We ran MACE-MPA-0 (machine-learned potential) on neutral cobalt on the aluminum site (next to 3 Al, 12 Co and 1 Ti) in TiWCo8Al2 in P3m1 (36-atom supercell, referenced to the pure elements) and found that its formation energy is 0.99 eV.
We ran r2SCAN on platinum replacing titanium in Ti2Ag in I4/mmm (1 out of 18) and found that its substitution energy is -0.94 eV.
We ran MS-PBEl on the FeAuSb4(110) surface in P2/m (d_slab = 9.4 Å) and found that its work function is 4.47 eV.
We ran r2SCAN on neutral helium in an interstitial position in Cr2Rh3 in I4/mmm (25-atom host supercell, Cr-rich regime) and found that its formation energy is 4.34 eV.
We ran vdW-DF on the (010) surface of YAsSe in Pnma (3.9 Å film) (remark: doubtful: it includes the strain energy of another functional's geometry) and found that its surface energy is 0.40 J/m2.
When Zn3SnSe4 in I-42m is calculated with r2SCAN (remark: doubtful: the cell is unstable against strain in DFT), the elastic constant C11 is 69.87 GPa, the elastic constant C12 is 48.03 GPa, the elastic constant C13 is 47.51 GPa, the elastic constant C33 is 62.74 GPa and the elastic constant C44 is -31.77 GPa.
We ran PBEsol on a neutral Nb vacancy in Hf2NbMo3 in R-3m (24-atom cell, from the pure elements) and found that its formation energy is 3.29 eV.
When the (101) surface of Cu2SiSe4 in I-42m (4.7 Å film) is calculated with PET-OMat-S (machine-learned potential), the surface energy is 0.22 J/m2.
We ran r2SCAN on the InAu3Sn(100) surface in Pmmn (d_slab = 7.4 Å) and found that its density of states within about 0.2 eV of the Fermi level is 0.354 states/eV per atom.
When the (100) surface of RbSiH3 in P21/m (13.8 Å film) is calculated with PBEsol, the surface energy is 0.18 J/m2.
When the (001) surface of Rh2MoO6 in P42/mnm (9.0 Å film) is calculated with r2SCAN, the work function is 4.27 eV.
We ran optB88-vdW on neutral calcium on the aluminum site in CaZn2Al2 in I4/mmm (simulation box of 25 atoms) and found that its density of states within about 0.4 eV of the Fermi level is 0.369 states/eV per atom.
When the Cd2Zn3Se5(11-20) surface in R3m (d_slab = 6.1 Å) is calculated with WC, the electron affinity is 3.88 eV.
We ran r2SCAN on the (11-20) surface of Zr2PbC in P63/mmc (6.7 Å film) and found that its density of states within about 0.2 eV of the Fermi level is 0.634 states/eV per atom.
We ran HSE06 on Cu2ZrS3 in C2/m and found that its formation energy is -1.05 eV/atom.
We ran vdW-DF on a neutral indium self-interstitial in InGa2AlS6 in C2/c (40-atom supercell, referenced to the pure elements) (remark: doubtful: it includes the strain energy of another functional's geometry) and found that its formation energy is 3.22 eV.